First-principles data

Crystal  System  Method  Remark  Result
Rh thermal ALD process RhF6/HI/H2 on Rh(111)  doses: 10 Pa for 2 s then 100 Pa for 10 s then 100 Pa for 10 s, with 5 s purges  a mean-field microkinetic model on rev-vdW-DF2 (worse than guessing on published processes)  this model missed its lab check; saturation is unsure, as dense layers rebuild the surface; by-products leave only because the model's crowding weakens their binding; self-limited growth; the outcome rests on a by-product's vapour pressure, which is very unsure  net growth per cycle (GPC) of Rh at 100 °C 4.2 atoms/nm²
thermal ALD of RhSi on Si-terminated MnP-type RhSi(011) (axes b < a < c) from Rh(acac)(CO)2, then SiH3Cl  doses: 10 Pa for 2 s then 100 Pa for 10 s, with 5 s purges, acac: acetylacetonate  a mean-field microkinetic model on r2SCAN+rVV10//rev-vdW-DF2 (worse than guessing on published processes)  this model missed its lab check; growth from the precursor alone may be false; the precursor already loosens a ligand as it lands; the model has no sink for the precursor's carbon, so any that stays limits growth; some by-products' volatility is assumed; saturation is unsure, as dense layers rebuild the surface; no growth of RhSi, with solid SiC favoured; that may be false, as this functional puts deposition too far uphill; not yet steady  net growth per cycle (GPC) of Rh at 100 °C 0.00 atoms/nm²; net growth per cycle (GPC) of Si at 100 °C 0.00 atoms/nm²